hexagonal gallium(III) nitride, Ag substitutional on Ga (Ag_{Ga}), charge +1, spin 3/2, about C3v symmetry, nucleus: Ga with 4 N at 1.93 to 1.96 Å, 3.24 Å from the atom with the most spin, mean of 3 alike
functional: PBEsol on HSE06 geometries
CQ(⁶⁹Ga): 9.42 MHz
Voronoi spin population of the atom: 0.004 electrons